crystal, space group, system, method, remark, result
CV2, P-3m1, -, r²SCAN, "doubtful: the average over energy may be far from the value at the Fermi level itself, and can even change the other way", DOS within ~0.2 eV of E_F 0.418 states/eV per atom
Sn2Rh3Ba, P6/mmm, under biaxial strain of -2% in the (11-20) plane, r²SCAN, -, relative change in the (11-20) interplanar spacing 1.843 %
TaNb3S8, Imm2, at 3 GPa, r2SCAN+D3(BJ), -, DOS within ~0.4 eV of E_F 0.644 states/eV per atom
RhMn2Se4, C2/m, "two-up, one-down spin sequence", N12, doubtful: it relaxed to a cell whose proportions differ from the given one's by over 8%, net magnetization 0.2 μB/atom